DFT results

ordered In0.25Al0.25Ga0.5Sb0.25As0.75 in Pmm2, #25 by r²SCAN -> E_mix (ref. InAl3SbAs3 and InGa3SbAs3, both Pmm2) 10.37 meV/atom